Calculated properties

Q: What does PBEsol give for Al2Ge2O7 [C2/m, monoclinic]?
A: The Debye temperature from elastic wave velocities is 619.0 K.

Task: estimate the SevenNet-l3i5 (machine-learned potential) result for ordered Hf0.75Ti0.25Zn [Im-3m, cubic].
Answer: Debye temperature from elastic wave velocities 218.1 K

Q: What does PBEsol give for gallium orthoarsenate [I-4, tetragonal]?
A: The Debye temperature from elastic wave velocities is 261.0 K.

Q: What does PBEsol give for LiCdAlS3 [Cm, monoclinic]?
A: The Debye temperature from elastic wave velocities is 297.1 K.

Q: What does PET-MAD-S 1.6+D3(BJ) (machine-learned potential) give for BaSr2Al2MoO9 [P-3m1, trigonal]?
A: The Debye temperature from elastic wave velocities is 612.0 K.

Task: estimate the PBEsol result for Ca2GaAl [Cmcm].
Answer: Debye temperature from elastic wave velocities 359.8 K

Task: estimate the PBEsol result for AuPd2In [P4/mmm, tetragonal].
Answer: Debye temperature from elastic wave velocities 286.3 K

Task: estimate the PBEsol result for InGaBAlAs4 [Pm, monoclinic].
Answer: Debye temperature from elastic wave velocities 338.9 K

Q: What does PBEsol give for ZnBi2SnO6 [R3]?
A: The Debye temperature from elastic wave velocities is 260.4 K.

Task: estimate the r2SCAN result for AuAg [Pmmn].
Answer: Debye temperature from elastic wave velocities 180.8 K

Q: What does PBEsol give for K3PSe3S [Cm, monoclinic]?
A: The Debye temperature from elastic wave velocities is 138.0 K.

Task: estimate the r2SCAN result for RuRhAl2 [P4/mmm, tetragonal].
Answer: Debye temperature from elastic wave velocities 555.8 K